DFT results

Compound, System, Theory, Remark, Result
bare Mo(110), "reaction HfCl4 → HfCl3* + Cl* at a full inhibitor layer of pyridine (bound by pyridine → C5H4N* + ½ H2; 4.6 per nm²), 1.54 nm² cell, gas at 10 Pa", transition-state theory on rev-vdW-DF2//r2SCAN+rVV10, not checked against measurements; other bonds change too; with estimated vibrations, "lg(k_rev/s⁻¹), T = 250 °C 0.8"
amorphous HfO2 with 6.7 OH per nm², "reaction O-H* + HfI4 → O-HfI3* + HI at a full inhibitor layer of bis(dimethylamino)dimethylsilane (bound by SiMe2(NMe2)2 + H* → SiC4H12N* + C2H7N; 1.7 per nm²), less one molecule per cell,, 1.19 nm² cell, gas at 10 Pa", transition-state theory on r2SCAN+rVV10, "not checked against measurements; from a constrained structure, not a true saddle; one patch of a glass that a learned potential made; other bonds change too; the top may be a constrained point on the way into the layer; with estimated vibrations", "lg(k_rev/s⁻¹), T = 250 °C 1.5"
bare W(110), "reaction HfCl4 → HfCl3* + Cl* at a full inhibitor layer of butanethiol (bound by BuSH → C4H9* + S* + ½ H2; 2.7 per nm²), less one molecule per cell,, 1.48 nm² cell, gas at 10 Pa", transition-state theory on r2SCAN+rVV10, not checked against measurements; an unconfirmed saddle; with estimated vibrations, "lg(k_rev/s⁻¹), T = 250 °C 9.3; log10 of the reactive sticking coefficient at 250 °C 0.0"
"Ru (0001), bare", "reaction MoCl5 → MoCl4* + Cl* at a full inhibitor layer of acetylacetone (enol) (bound by Hacac → C5H7O2* + ½ H2; 2.5 per nm²), supercell area 1.57 nm², p_gas = 10 Pa", transition-state theory on r2SCAN+rVV10, "not checked against measurements; from a constrained structure, not a true saddle; the inhibitors move aside, over an unknown barrier; the rate leaves out the wait in a deeper state, so may be far too fast; the top may be a constrained point on the way into the layer; with estimated vibrations", "lg(k_rev/s⁻¹), T = 400 °C -4.9; log10 of the reactive sticking coefficient at 400 °C 0.0"
a-SiO2 (4.1 OH/nm²), "reaction O-H* + Hf(NMe2)4 → O-Hf(NMe2)3* + HNMe2 (Hf(NMe2)4 = tetrakis(dimethylamido)hafnium) at a full inhibitor layer of 2,2,6,6-tetramethyl-3,5-heptanedione (enol) (bound by Hthd + OH* → C11H19O2* + H2O; 1.4 per nm²), less one molecule per cell,, supercell area 1.45 nm², p_gas = 10 Pa", transition-state theory on optB88-vdW//r2SCAN+rVV10, "not checked against measurements; from a constrained structure, not a true saddle; one patch of a glass that a learned potential made; other bonds change too; the slab has a lower form; with estimated vibrations", "lg(k_rev/s⁻¹), T = 250 °C -10.5"
pristine (100) surface of TiN, "reaction MoCp2H2 → MoH2(C5H5)* + C5H5* (MoCp2H2 = bis(cyclopentadienyl)dihydridomolybdenum), supercell area 1.16 nm², p_gas = 10 Pa", transition-state theory on rev-vdW-DF2//r2SCAN+rVV10, this method missed its lab check on sticking probabilities; a higher saddle may lie on the way; crowded by its periodic images, "lg(k_rev/s⁻¹), T = 250 °C 10.5"
a-Al2O3 (7.2 OH/nm²), "reaction O-H* + Hf(OtBu)4 → O-Hf(OtBu)3* + tBuOH (Hf(OtBu)4 = tetrakis(tert-butoxo)hafnium), supercell area 2.22 nm², p_gas = 10 Pa", transition-state theory on rev-vdW-DF2//r2SCAN+rVV10, "this method missed its lab check on sticking probabilities; an approximate top, which may be no true saddle; one patch of a glass that a learned potential made; other bonds change too; the slab has a lower form", "lg(k_rev/s⁻¹), T = 250 °C 10.5; log10 of the reactive sticking coefficient at 250 °C -0.1"
"Cu (111), bare", "reaction HfCp(NMe2)3 → C11H22HfN3* + H* (by C-H scission; HfCp(NMe2)3 = (cyclopentadienyl)tris(dimethylamido)hafnium) at a full inhibitor layer of iodoethane (bound by EtI → C2H5* + I*; 2.7 per nm²), less one molecule per cell,, supercell area 1.48 nm², p_gas = 10 Pa", transition-state theory on r2SCAN+rVV10, "not checked against measurements; a product has no bond to the surface, and might desorb; with estimated vibrations", "lg(k_rev/s⁻¹), T = 250 °C 10.7"
a-Si3N4 with 4.3 NH2/nm² and 4.3 NH/nm², "reaction [C5H9O2]* + MoO2Cl2 → Cl* + [C5H9O2]MoO2Cl at a full inhibitor layer of pivalic acid (bound by tBuCOOH + NH2* → C5H9O2* + NH3; 3.4 per nm²), supercell area 1.16 nm², p_gas = 10 Pa", transition-state theory on optB88-vdW//r2SCAN+rVV10, not checked against measurements; a higher saddle may lie on the way; an unconfirmed saddle; its edge-sharing tetrahedra may be unusually reactive; one patch of a glass that a learned potential made; the by-product is still bonded; the slab has a lower form; with estimated vibrations, "lg(k_rev/s⁻¹), T = 400 °C 6.4"
"bare tetragonal W2N(001), of the β-Mo2N type", "reaction H2 → H* + H* (on the surface's metal atoms), supercell area 1.46 nm², p_gas = 10 Pa", transition-state theory on optB88-vdW//r2SCAN+rVV10, r2SCAN+rVV10 missed its lab check on barriers; its electronic state is in doubt; the slab has a lower form, "lg(k_rev/s⁻¹), T = 250 °C 8.1; log10 of the reactive sticking coefficient at 250 °C 0.0"